Simulation summary

Formula; Symmetry; System; Theory; Remark; DOS near E_F (about ±0.4 eV) [states/eV per atom]
CoNiCuAl2; P3m1; neutral Cu vacancy, 30-atom cell; GGA-PBEsol; -; 0.623
Zr₆GaBi₂; No. 189; neutral Bi vacancy (V_Bi), supercell of 27 atoms; GGA-PBEsol; -; 0.732
Ba₈IrO₂; No. 2; neutral native O interstitial (Oᵢ), supercell of 33 atoms; r²SCAN; doubtful: the average over energy may be far from the value at the Fermi level itself, and can even change the other way; 0.789
A15 Mo₃Ir; -; Bi-on-Mo substitution (Bi_Mo), site fraction 1/24; MS-PBEl; -; 1.003
BaPt₂Ga₂; No. 129; neutral Pt vacancy (V_Pt) (5-fold site), supercell of 30 atoms; r²SCAN; -; 0.491
Sc3Cu2Al; P4/mmm; neutral Sc vacancy (8-fold site), 24-atom cell; r²SCAN; -; 0.638
Nb₁₂Al₁₃Co; No. 1; intermediate pair; HSEsol; -; 0.411
La₂AlSi; No. 26; neutral La vacancy (V_La) (15-fold site), supercell of 32 atoms; HISS; -; 0.651